Computed values

When Au at the Hf position in ordered Hf0.5Zr0.5O2 in Pc (M_tot = 1 μ_B at q = 0, M_tot = 0 μ_B at q = -1) is calculated with r2SCAN (remark: such barriers missed their lab check, and real ones can be far lower), the Marcus capture barrier (electron capture at charge 0) is 1.69 eV.
When outward hopping of N atoms at the NiSi(010) surface with Ni/Si termination (axis convention b < a < c, the least-bound N of an adlayer with θ(N) = 5.2 nm⁻² (3 per cell), other N atoms remaining on the surface, hop from the preferred site 2.15–4.3 Å deep to the preferred site 0–2.15 Å deep) is calculated with rev-vdW-DF2 (remark: not checked against measurements; not the effective barrier, as the route passes a lower minimum that would trap the atom), the energy of the saddle point relative to the starting site (without zero-point energy) is 1.06 eV.
We ran RPBE//rev-vdW-DF2 on the surface step TiBr4* + SiI3* → TiBr3* + SiBrI3* at the (131) surface of C54-phase TiSi2 with mixed Si/Ti termination (axes a < b < c) (remark: a reactant or product has no intact minimum; further bonds break past the saddle) and found that its activation barrier from the separately adsorbed reactants is 1.26 eV.
We ran ωB97M-V//r²SCAN+rVV10 on the reaction MgCl2(CH3CN)* + 2 H* (on O) → Mg vacancy holding 2 H + MgCl2(CH3CN)(g) at a top Mg atom (originally bonded to 5 O) on bare MgO(100) (1.41 nm² cell) (remark: not checked against measurements; a state may be metastable) and found that its desorption energy of the etch product is 2.71 eV.
When the intermediate in the aqueous oxidation of the Si-H bond of SiH(SiH3)2-H (a cluster model of silicon) by HO2⁻ (2 further explicit waters, etchant at 1 mol/L, multistep oxidation; at this point: adduct) is calculated with B3LYP-D4/C-PCM, the Si-H distance (bond to the leaving group) is 1.497 Å, the Si-O distance (new bond) is 1.899 Å and the angle between the new bond and the bond to the leaving group is 90 degrees.
When the homogeneous gas reaction in which W(CH3)6 and Si2H6 swap ligands to yield WH(CH3)5 and CH3SiH2SiH3 is calculated with PW6B95-D3(BJ)//ωB97X-D3(BJ) (remark: not checked against measurements), the activation enthalpy at 298 K (from separated reactants, singlet path) is 46.5 kJ/mol.
We ran r2SCAN on an O atom (bonded to 2 In and 1 Ga; to 2 In, 1 Ga and 1 Zn without the defect; 2.79 Å from the defect) at an O vacancy holding one H (charge -1; as H on metal; the missing O was bonded to 3 In and 1 Ga; nearest metals Ga at 1.8 Å, In at 2.2 Å, In at 2.4 Å, In at 2.5 Å and Ga at 3.4 Å) in amorphous mixed oxide of indium, gallium and zinc in the atomic proportions 2:1:2 (remark: not checked against measurements; a learned potential made the glass; it may ionize in a larger cell; metals trap two of the electrons, and in HSE06 such forms are almost never as stable as charge +1; without the cell's charged background, about 0.2 eV higher per unit of positive charge; with the core hole its sign may differ) and found that its initial-state O 1s binding-energy shift (relative to its element's mean in the defect-free film) is -0.33 eV and its initial-state O 1s binding-energy shift (relative to the same atom without the defect) is -0.33 eV.
When a Zn atom (bonded to 2 C, and to 2 O of the surface) of intact adsorbed ZnEt2 on hydroxylated monoclinic ZrO2(-111), with 4.5 bridging OH per nm² (coverage 0.75 per nm²) is calculated with PBEsol ΔSCF on r²SCAN+rVV10 geometries (remark: its lab check passed, but had no case like this; its calibration, in a metal, may not carry over; a bond of the surface opens), the core-level Zn 2p3/2 binding energy (from the vacuum level of the adsorbate-free surface, calibrated to one measured line) is 1025.57 eV.
We ran HSE06 ΔSCF on r²SCAN geometries on a Zn atom (with a share of the trapped electrons; neighbours O at 1.90, 1.99 and 2.07 Å; nearest metal Ga at 2.38 Å; 4.61 Å from the defect) at an O vacancy holding one H (charge -1; as H on metal; the missing O was bonded to 2 Ga and 1 Zn; nearest metals Ga at 1.7 Å, Zn at 1.9 Å, Ga at 2.5 Å, Zn at 3.2 Å and Ga at 3.3 Å) in amorphous mixed oxide of indium, gallium and zinc in the atomic proportions 1:3:6 (remark: not checked against measurements; a learned potential made the glass; it may ionize in a larger cell; metals trap two of the electrons, and in HSE06 such forms are almost never as stable as charge +1; without the cell's charged background, about 0.2 eV higher per unit of positive charge) and found that its core-level Zn 2p binding-energy shift (relative to its element's mean in the defect-free film) is -0.71 eV.
We ran HSE06 on O-vacancy defect near the interface of an amorphous La2O3 film on amorphous SiO2 (site in the amorphous SiO2 film, 4.6 Å off interface 2, CN = 2 (Si)) (remark: one site in one model) and found that its net spin moment (charge state -1) is 1 μB, its shortest distance across the vacancy, Si-Si (charge state -1) is 2.50 Å and its largest Hirshfeld spin of one atom, on Si (charge state -1) is 0.43 μB.
When an added F atom (bonded to 5 Ti at 2.27 to 2.34 Å; in the electrode's outer plane) at F on N's site (in the electrode's outer plane) in a stack of TiN(001)/m-HfO2(010)/TiN(001) stack is calculated with r²SCAN ΔSCF (remark: atoms' shifts narrowly missed their lab check; one small model of the interface; the stack has a lower, rebuilt form; the oxide's binding energies are probably too high), the core-level F 1s binding energy (from the Fermi level, calibrated to one measured line) is 686.24 eV.
We ran r²SCAN + T-matrix and Boltzmann transport on W at the C position in 4H-silicon carbide (4H structure, W relaxed to an interstitial-like position next to the vacant hexagonal carbon site, defect charge +2, 1×10²⁰ defects per cm³, excluding scattering by free carriers) (remark: this method missed its lab check on dopants that give free carriers) and found that its mean phonon-defect scattering rate from the mass change alone (2 THz) is 4.3 ns⁻¹, its mean phonon-defect scattering rate from the mass change alone (3 THz) is 52 ns⁻¹, its mean phonon-defect scattering rate from the mass change alone (4 THz) is 700 ns⁻¹, its mean phonon-defect scattering rate from the mass change alone (6 THz) is 140 ns⁻¹, its mean phonon-defect scattering rate from the mass change alone (8 THz) is 64 ns⁻¹ and its mean phonon-defect scattering rate from the mass change alone (12 THz) is 79 ns⁻¹.
When *CH3CH(CH3)OH → *CH3CH(CH3)O + *H on PF3*-precovered Rh(111), 3.0 PF3* nm⁻² (1.01 nm² surface supercell) is calculated with optB88-vdW//rev-vdW-DF2 (remark: the same calculation in rev-vdW-DF2 missed its lab check on clean surfaces' barriers), the activation barrier from the adsorbed reactant is 0.93 eV and the energy of the transition state less that on the clean surface, both relative to the gas is -0.15 eV.
We ran LAK on r²SCAN geometries on a Ga atom (bonded to 4 O at 1.81 to 1.87 Å) in a-GaZnO (Ga:Zn = 2:1) (quenched, defect-free, sample ID 8) (remark: such values missed their lab check; a learned potential made the glass; the sign means little, as η is near 1) and found that its quadrupole coupling C_Q of ⁷¹Ga is 11.6 MHz.
We ran HISS on the Ta interstitial in α-alumina in R-3c (spin magnetic moments of 1 and 2 μB in charge states 0 and -1, respectively, metastable in charge state 0) (remark: one charge is never the lowest (negative U); the spin is unsure; one vibration describes it poorly; from an extrapolated curve; such barriers missed their lab check, and real ones can be far lower) and found that its classical capture barrier from the configuration-coordinate curves (electron capture at charge 0) is 0.33 eV and its Marcus capture barrier (electron capture at charge 0) is 0.10 eV.
When the etch step (*N)2(*NH)SiF + HF(g) + HF(g) → (*N)2SiF2 + *NH2 + HF(g) (HF breaking the Si-N back bond (to *NH), with a second HF as the proton's relay) on amorphous Si3N4 with NH2 and NH surface densities of 4.3 and 4.3 nm⁻² (at the Si atom initially bonded to one F (1.61 Å) and three N (1.70, 1.78, 1.82 Å), 1.70 Å bond cleaved, 1.16 nm² surface cell) is calculated with rev-vdW-DF2//r²SCAN+rVV10 (remark: not checked against measurements; one patch of a glass that a learned potential made; one site of one small amorphous model; other bonds change too; the surface is metastable, as it has a lower form), the reaction energy (from the separated reactants to the separated products, at the best site found) is 1.08 eV.
When single layer SnSiTe2 of SnS type (upper: Si and Te, lower: Sn and Te) (polar shift along the rectangular-cell diagonal, fully relaxed) is calculated with r²SCAN+rVV10 (remark: not checked against measurements), the energy relative to the polar form is 39.55 meV per 4-atom cell.
We ran r2SCAN on Sc-substituted polar orthorhombic HfO2 with Sc on 6.25% of cation sites and 1.56% of the O sites vacant to compensate it (biaxially strained (0%) (111) film, single Hf30Sc2O63 SQS, coherent polarization reversal, O-crossing path through Pbcm (cation planes traversed)) (remark: not checked against measurements) and found that its switching barrier is 178.6 meV per formula unit, its energy of the reversed state relative to the start, with the dopants left in place is 1.8 meV per formula unit and its spontaneous polarization (half the charge switched along c) is 68.5 μC/cm².
We ran RPBE//r²SCAN+rVV10 on the removal of one surface atom as GeF2(g) on partially F-substituted Ge(111):H (one H per top Ge atom, 7.2 H nm⁻² exchanged for F) (surface unit cell of 1.25 nm²) (remark: not checked against measurements; an upper bound) and found that its removal energy (at the easiest site found, with any ligands taken from the surface) is 1.30 eV.
We ran r²SCAN on r²SCAN+rVV10 geometries on a Cl atom (in Cl3Ti; bonded to Ti; one of 3 alike) of the adsorbed product of the step O-H* + TiCl4 → O-TiCl3* + HCl on hydroxylated wurtzite ZnO(10-10) (OH_t 3.0 nm⁻², OH_br 3.0 nm⁻², H2O 3.0 nm⁻²) (coverage 0.75 × 10¹⁴ cm⁻²) (remark: the product may have lower forms) and found that its Bader charge of Cl (ground state) is -0.65 e, its Bader charge of Cl (with the core hole, counting its charge) is 0.04 e, its adsorbate's gain of Bader electrons with the core hole (which overstates the charge transfer) is 0.19 and its range of the initial-state Cl 2p3/2 shifts over the like atoms (highest less lowest) is 0.07 eV.
When the aqueous reaction Si(NHSiH3)(NH2)2-NH2 + F⁻ + NH4⁺ (Si–N cleavage, silicon nitride cluster model) (associative route in 1 M pre-associated etchant with 3 extra explicit solvent waters) is calculated with LC-ωPBE-D3(BJ)/SMD//B3LYP-D4 (remark: this method missed its lab check; the change with temperature is unreliable; ωB97M-V's Si-N barriers are far below those from measured etch rates), the log10 of the Eyring rate per bond in s⁻¹ (80 °C, 1 mol/L of preassociated etchant) is 5.4.
We ran r²SCAN-D4/SMD//B3LYP-D4 on aqueous-phase oxidation by peroxyacetic acid of the Si-Si bond in silicon modeled as a Si(OH)3-SiH2SiH3 cluster (reactants plus 3 explicit H2O, etchant conc. 1 M, multistep oxidative route) (remark: this method missed its lab check) and found that its Gibbs energy barrier at 25 °C (largest rise from the reactants or any minimum reached first) is 55.7 kJ/mol and its log10 of the Eyring rate per bond in s⁻¹ (25 °C, 1 mol/L of etchant) is 3.0.
When rutile GeO2 (P42/mnm) with W on 6.25% of the Ge sites (2.2×10²¹ cm⁻³) (periodic array of neutral dopants, at the undoped r2SCAN lattice, site symmetry mmm) is calculated with r2SCAN (remark: the same calculation in HSE06 missed its lab check; another form is close in energy, and other methods may prefer it; dopant states pin the Fermi level, so the carrier count is an estimate), the change from spin-orbit coupling in the optical effective mass (undoped host with as many electrons in rigid bands) is 0.0 %.
When a wurtzite AlN(0001) slab between two TaC(110) contacts held at equal potential (8 cation planes thick, rock-salt TaC strained to fit the film, abrupt single-domain model, at the interface that the polarization points toward) is calculated with r²SCAN+rVV10 (remark: not checked against measurements; an electrode reconstructed), the distance from the film's outermost cations to the electrode's first plane is 2.23 Å, the buckling of the electrode's first plane is 0.40 Å, the Bader charge of the nearer half of the electrode is -5.18 e/nm², the mean Bader charge of the film's outermost N is -2.38 e and the greatest height of the film's N beyond its outermost cations is -0.42 Å.
When a pair made of Zr at the Y position and Ge at the Y position in C-type yttrium oxide (charge +1, spin 1/2, on the Y site with 6 O at a mean 2.28 Å and the Y site with 6 O at a mean 2.28 Å, about C1 symmetry, nucleus: Y with 6 O at 2.22 to 2.37 Å, 3.81 Å from the atom with the most spin) is calculated with r²SCAN on HSE06 geometries (remark: this charge is never the stable one; the isotropic part lacks core polarization), the isotropic ⁸⁹Y hyperfine coupling a is -8.06 MHz and the axial ⁸⁹Y hyperfine coupling b (A∥ = a + 2b) is -0.67 MHz.
When a pair made of the H interstitial and Ti at the Al position in wurtzite aluminum nitride (charge -1, spin 1/2, about Cs symmetry, nucleus: Ti with 1 H at 1.73 Å and 4 N at 1.99 to 2.13 Å, part of the defect and with the most spin) is calculated with HSE06, the net spin on the atom (in its Voronoi cell) is 0.840 electrons, the net s spin on the atom (in its PAW sphere) is 0.007 electrons, the net p spin on the atom (in its PAW sphere) is 0.007 electrons and the net d spin on the atom (in its PAW sphere) is 0.818 electrons.
When a C atom (in C6H17HfN2O; bonded to 3 H and N; 3.9 Å above the adsorbate-free surface's top heavy atom) of the adsorbed product of the step O-Hf(NEtMe)3* + H2O → O-Hf(NEtMe)2(OH)* + HNEtMe (earlier: Hf(NEtMe)4 binds at O-H and loses NEtMe as HNEtMe) on low-cristobalite SiO2 (101) facet terminated by single silanols at 4.9/nm² (coverage 0.61 × 10¹⁴ cm⁻²) is calculated with r²SCAN ΔSCF on r²SCAN+rVV10 geometries (remark: not checked against measurements; the product may have lower forms), the core-level C 1s binding-energy shift (relative to C bonded to 3 H and N in gaseous Hf(NEtMe)4, a mean over 4 such atoms) is -0.16 eV, the initial-state part of the C 1s shift (relative to C bonded to 3 H and N in gaseous Hf(NEtMe)4, a mean over 4 such atoms) is 0.17 eV and the final-state (screening) part of the C 1s shift (relative to C bonded to 3 H and N in gaseous Hf(NEtMe)4, a mean over 4 such atoms) is -0.33 eV.
When a Zn atom (with a share of the trapped electrons; neighbours O at 2.02, 2.06 and 2.10 Å; nearest metal Ga at 2.71 Å; 1.48 Å from the defect) at an O vacancy (charge 0; the missing O was bonded to 2 In, 1 Ga and 1 Zn; nearest metals Zn at 1.5 Å, Ga at 1.7 Å, In at 2.2 Å, In at 2.7 Å and In at 3.2 Å) in amorphous In-Ga-Zn oxide (In:Ga:Zn = 3:2:1) is calculated with LAK on r²SCAN geometries (remark: such values missed their lab check; a learned potential made the glass), the quadrupole coupling C_Q of ⁶⁷Zn is 11.6 MHz and the field-gradient asymmetry η is 0.56.
When a pair made of Fe at the Ga position and B at the Ga position in hexagonal gallium nitride (charge 0, spin 5/2, about C1 symmetry, nucleus: Ga with 4 N at 1.95 to 1.96 Å, 3.22 Å from the atom with the most spin) is calculated with DD-PBE0 on HSE06 geometries (remark: the isotropic part lacks core polarization), the isotropic ⁶⁹Ga hyperfine coupling a is 7.13 MHz and the axial ⁶⁹Ga hyperfine coupling b (A∥ = a + 2b) is 0.98 MHz.
We ran HSE06 on O_i in the interfacial region of SiO2 on Si(001) (1.3 Å into the Si from interface 1, bonded to 2 Si at charge 0, Fermi level at the VBM of Si, against O2 molecules) (remark: one site in one model; the defect moves or rebonds away from this site; not checked against measurements) and found that its formation energy (charge 0) is -4.03 eV.
When the homogeneous gas reaction in which WH3Cl2 and BH3 swap ligands to yield WH4Cl and BH2Cl is calculated with PBE0-D3(BJ)//ωB97X-D3(BJ) (remark: not checked against measurements; strong spin-orbit coupling is left out), the reaction enthalpy at 298 K is 50.6 kJ/mol.
When a surface W atom (bonded to H, O and 10 W, and to Si of the adsorbate; 1.1 Å below the adsorbate-free surface's top heavy atom) beside the adsorbed product of the step SiH3(NiPr2) → SiH3* + NiPr2* on 0.5 ML O(3-fold hollow)/W(110)-(2×1) (coverage 0.88 × 10¹⁴ cm⁻²) is calculated with PBEsol ΔSCF on r²SCAN+rVV10 geometries (remark: its lab check passed, but had no case like this; the product may have lower forms), the core-level W 4f7/2 binding energy (from the Fermi level, calibrated to one measured line) is 31.48 eV and the core-level W 4f7/2 binding-energy shift (relative to the substrate's own line) is 0.09 eV.